Simulation summary

ZrHgS2 [C2/c, monoclinic], (100) facet, 12.4 Å film
functional: PBEsol
mean nearest-neighbour (NN) spacing: 2.614 Å
film thickness measured between the outermost atomic centers: 10.46 Å
separation of the closest pair of atoms: 2.428 Å

Mg4GaSn [P4/mmm], (101) surface, 3.8 Å film
functional: r²SCAN
mean nearest-neighbour (NN) spacing: 2.750 Å
film thickness measured between the outermost atomic centers: 1.520 Å
separation of the closest pair of atoms: 2.716 Å

Ba2AgCu [P2_1/m, monoclinic], (010) facet, 4.6 Å film
functional: r²SCAN
mean nearest-neighbour (NN) spacing: 2.875 Å
film thickness measured between the outermost atomic centers: 2.648 Å
separation of the closest pair of atoms: 2.570 Å

ScRuSi [P-62m], (10-10) surface, 11.9 Å film
functional: r²SCAN
mean nearest-neighbour (NN) spacing: 2.535 Å
film thickness measured between the outermost atomic centers: 10.58 Å
separation of the closest pair of atoms: 2.379 Å

ScAuSnS2Se [Cmcm, orthorhombic], (010) facet, 21.0 Å film
functional: HSE06
mean nearest-neighbour (NN) spacing: 2.502 Å
film thickness measured between the outermost atomic centers: 19.65 Å
separation of the closest pair of atoms: 2.323 Å

Hf2ZrS2Se4 [C2/m, monoclinic], sheet, 1 layer
functional: HSE06+D3
mean nearest-neighbour (NN) spacing: 2.607 Å
vertical distance between the top and bottom atoms: 3.184 Å
lattice parameter a: 3.715 Å
cell parameter along the b axis: 19.29 Å

Ti2IrGe2 [C2/m, monoclinic], (001) facet, 8.4 Å film
functional: r²SCAN
mean nearest-neighbour (NN) spacing: 2.523 Å
film thickness measured between the outermost atomic centers: 6.980 Å
separation of the closest pair of atoms: 2.446 Å

HfNb2TiO8 [Cmm2, orthorhombic], (100) facet, 10.1 Å film
functional: r²SCAN
mean nearest-neighbour (NN) spacing: 1.946 Å
film thickness measured between the outermost atomic centers: 9.330 Å
separation of the closest pair of atoms: 1.816 Å

Mg6La2Ge3, (10-10) film, about 7 Å thick (on the ordered crystal's own axes), with Pb for the outermost Ge
functional: PBEsol
mean nearest-neighbour (NN) spacing: 2.889 Å
vertical distance between the top and bottom atoms: 6.310 Å
nearest-neighbour separation between a substitutional atom and the host film: 2.856 Å

ScHfIrCu [F-43m, cubic], (110) facet, 11.4 Å film
functional: r²SCAN
mean nearest-neighbour (NN) spacing: 2.704 Å
film thickness measured between the outermost atomic centers: 9.419 Å
separation of the closest pair of atoms: 2.585 Å

ZrAuGa [F-43m, cubic], (110) facet, 8.8 Å film
functional: r²SCAN
mean nearest-neighbour (NN) spacing: 2.652 Å
film thickness measured between the outermost atomic centers: 6.677 Å
separation of the closest pair of atoms: 2.609 Å

ZnIn4P4S [R3m, rhombohedral], (11-20) facet, 8.2 Å film
functional: r²SCAN
mean nearest-neighbour (NN) spacing: 2.451 Å
film thickness measured between the outermost atomic centers: 6.839 Å
separation of the closest pair of atoms: 2.282 Å

Ni2GeSi [Pmc21], (010) surface, 16.9 Å film
functional: r²SCAN
mean nearest-neighbour (NN) spacing: 2.283 Å
film thickness measured between the outermost atomic centers: 15.68 Å
separation of the closest pair of atoms: 2.205 Å

SrZnOTe [Cmc2_1, orthorhombic], (100) facet, 8.5 Å film
functional: HSE06
mean nearest-neighbour (NN) spacing: 2.232 Å
film thickness measured between the outermost atomic centers: 6.235 Å
separation of the closest pair of atoms: 1.831 Å

MgIr4 [I4/m, tetragonal], (110) facet, 12.9 Å film
functional: r²SCAN
mean nearest-neighbour (NN) spacing: 2.597 Å
film thickness measured between the outermost atomic centers: 11.61 Å
separation of the closest pair of atoms: 2.546 Å

V5MnFe4 [P4/mmm, tetragonal], (110) facet, 6.0 Å film
functional: PBEsol
mean nearest-neighbour (NN) spacing: 2.378 Å
film thickness measured between the outermost atomic centers: 4.127 Å
separation of the closest pair of atoms: 2.290 Å

YScTe3 [P21/m], (010) surface, 4.2 Å film
functional: HSE06
mean nearest-neighbour (NN) spacing: 2.826 Å
film thickness measured between the outermost atomic centers: 3.342 Å
separation of the closest pair of atoms: 2.804 Å

AgBi2S3F [P21/m], (010) surface, 7.9 Å film
functional: r²SCAN
mean nearest-neighbour (NN) spacing: 2.437 Å
film thickness measured between the outermost atomic centers: 7.098 Å
separation of the closest pair of atoms: 2.200 Å

LiCaGaN2 [P2_1/c, monoclinic], (010) facet, 10.3 Å film
functional: HSE06
mean nearest-neighbour (NN) spacing: 2.038 Å
film thickness measured between the outermost atomic centers: 8.833 Å
separation of the closest pair of atoms: 1.823 Å

BaPdTe, (110) film, about 11 Å thick (on the ordered crystal's own axes), with Sr for the outermost Ba
functional: PBEsol
mean nearest-neighbour (NN) spacing: 2.824 Å
vertical distance between the top and bottom atoms: 10.12 Å
nearest-neighbour separation between a substitutional atom and the host film: 3.191 Å

ordered CdS0.6Te0.4 [R3m, rhombohedral], (11-20) facet, 4.3 Å film
functional: HSE06
mean nearest-neighbour (NN) spacing: 2.551 Å
film thickness measured between the outermost atomic centers: 3.165 Å
separation of the closest pair of atoms: 2.456 Å

BaIn3Bi, (100) film, about 7 Å thick, with Pb for the outermost In
functional: PBEsol
mean nearest-neighbour (NN) spacing: 3.143 Å
vertical distance between the top and bottom atoms: 5.399 Å
nearest-neighbour separation between a substitutional atom and the host film: 3.025 Å

BaNiGe2 [R-3m, rhombohedral], (11-20) facet, 6.1 Å film
functional: r²SCAN
mean nearest-neighbour (NN) spacing: 2.625 Å
film thickness measured between the outermost atomic centers: 4.843 Å
separation of the closest pair of atoms: 2.355 Å

Mn5Fe2Ni3 [P4/mmm, tetragonal], (110) facet, 4.0 Å film
functional: PBEsol
mean nearest-neighbour (NN) spacing: 2.407 Å
film thickness measured between the outermost atomic centers: 3.143 Å
separation of the closest pair of atoms: 2.370 Å